First-principles data

| crystal | system | method | remark | Ru–As distance to the 4 nearest As neighbors [Å] | longitudinal force constant Φ$_{L}$(Ru–As) for the 4 As atoms nearest to Ru [eV/Å²] |
|---|---|---|---|---|---|
| c-BAs | Ru substituting for B (RuB), charge +1 | PBEsol | from a small supercell, whose images affect the defect strongly | 2.28 | 15.4 |